Simulation summary

| compound | space group | system | functional | result |
|---|---|---|---|---|
| Ti₂TaNbNi₂Si₁₀ | I4/mmm, no. 139 | - | PBEsol | C33 254.1 GPa; C44 63.18 GPa; VRH Poisson's ratio 0.362; longitudinal wave speed cL in a polycrystal 5.903 km/s; isotropic aggregate VS 2.745 km/s; Debye characteristic temperature from elastic data 384.0 K |
| COSe | R3m, no. 160 | in the COS lattice | r2SCAN+D3(BJ) | C33 58.75 GPa; C44 4.11 GPa; VRH Poisson's ratio 0.278 |